Computed values

DFT (r2SCAN) run on RbGaAs2O7 (space group P-1) finished: effective hole mass 20° away from the [011] direction = 5.8 m_0, hole effective mass mh* at 21° from [010] = 6.1 m_0, valence-band hole effective mass at an angle of 16° to a = 20 m_0
DFT (r2SCAN) run on Y6PdP2Se3 (space group C2/m) finished: Drude plasma frequency = 2.58 eV, RMS Fermi velocity = 3.59 ×10⁵ m/s, figure of merit ρ0λ = 28.7 ×10⁻¹⁶ Ω m², plasma frequency along the direction where it is lowest = 2.13 eV, largest intraband plasma frequency = 2.96 eV, product of bulk resistivity and mean free path (ρ0λ) along the optimal axis = 24.4 ×10⁻¹⁶ Ω m²
r2SCAN+rVV10 run on Tl3Pu2TiTe6 (space group C2/m) finished: formation energy from the elements = -0.9 eV/atom
DFT (r2SCAN) run on Ca3Pd2 (space group R-3) finished: ρλ product along the least favorable axis = 36.9 ×10⁻¹⁶ Ω m²
r2SCAN+rVV10 run on Sn3GeBr8 (space group R-3m), 119Sn Mössbauer spectroscopy finished: isomer shift at Sn nuclei (CaSnO3 or SnO2 standard) = 4.27 mm/s, nuclear quadrupole splitting of Sn = -0.19 mm/s, EFG Vzz (Sn) = 2.29 ×10²¹ V/m², asymmetry parameter of the electric field gradient at Sn = 0.10
r2SCAN+rVV10 run on Ba7Ga4Sb9 (space group Pmmn) finished: elastic tensor component C44 = 7.9 GPa, elastic tensor component C55 = 18.2 GPa, elastic tensor component C66 = 23.4 GPa
r2SCAN+U run on Li2CaUF8 (space group I-4) finished: formation energy from the elements = -3.8 eV/atom
DFT (r2SCAN) run on TiCr3Ga2C2 (space group P3m1) finished: total magnetic moment per atom = 0.0 μB per atom
DFT (r2SCAN) run on fct CoPt finished: mean atoms-in-molecules (AIM) basin volume for Co = 10.0 Å3, mean atoms-in-molecules (AIM) basin volume for Pt = 16.7 Å3
r2SCAN+rVV10 run on BaAg2BiS4 (space group I-42m) finished: Drude plasma frequency = 2.53 eV, RMS Fermi velocity = 5.02 ×10⁵ m/s, figure of merit ρ0λ = 41.2 ×10⁻¹⁶ Ω m², plasma frequency along the direction where it is lowest = 0.65 eV, largest intraband plasma frequency = 3.06 eV, product of bulk resistivity and mean free path (ρ0λ) along the optimal axis = 28.3 ×10⁻¹⁶ Ω m²
DFT (r2SCAN) run on Ca3PdAu8 (space group R3m) finished: Drude plasma frequency = 4.85 eV, RMS Fermi velocity = 7.48 ×10⁵ m/s, figure of merit ρ0λ = 17.1 ×10⁻¹⁶ Ω m², plasma frequency along the direction where it is lowest = 4.81 eV, largest intraband plasma frequency = 4.86 eV, product of bulk resistivity and mean free path (ρ0λ) along the optimal axis = 16.7 ×10⁻¹⁶ Ω m²
DFT (r2SCAN) run on Hf5Co4Rh (space group P4/mmm) finished: total magnetic moment per atom = 0.5 μB per atom
DFT (r2SCAN) run on Ba2AuGeSi2 (space group Fmmm) finished: ⟨q_Bader⟩(Ba) = 1.27 e, ⟨q_Bader⟩(Au) = -1.07 e, ⟨q_Bader⟩(Ge) = -0.73 e, ⟨q_Bader⟩(Si) = -0.37 e
DFT (r2SCAN) run on WRh4Pt4 (space group I4/mmm) (remark: metallic, and in good metals electrons carry most of the heat) finished: B/G = 2.10, longitudinal wave velocity = 5.20 km s⁻¹, transverse speed of sound = 2.81 km s⁻¹, vm = 3.13 km s⁻¹, T_Debye = 382 K, κph,min = 1.0 W/m-K
r2SCAN+rVV10 run on RbLaMgTe3 (space group Cmcm) finished: a-axis hole effective mass = 0.44 m_0, hole mass along the b-axis = 1.9 m_0, c-axis hole effective mass = 21 m_0
DFT (r2SCAN) run on Ni6GaSi (space group P4/mmm) finished: nickel 3d occupation number per atom = 8.8, normalized first moment of the occupied Ni 3d projected density of states about EF = -2.11 eV, gallium 4s occupation number per atom = 1.3, normalized first moment of the occupied Ga 4s projected density of states about EF = -7.37 eV, gallium 4p occupation number per atom = 2.5, normalized first moment of the occupied Ga 4p projected density of states about EF = -4.38 eV